Q: What does r2SCAN+D3(BJ) give for trigonal F2 Hf1 O6 P2 (P-3m1)?
A: The atomic volume is 14 A^3/atom.

Q: What does MACE-MPA-0 (machine-learned potential) give for Ba6IrPt (R-3)?
A: The atomic volume is 50 A^3/atom.

Task: estimate the r2SCAN result for triclinic As12 Be3 Ge1 Si5 Zn3 (P1).
Answer: atomic volume 20 A^3/atom

Task: estimate the r2SCAN result for orthorhombic Sn2 Ti1 (Fddd).
Answer: atomic volume 22 A^3/atom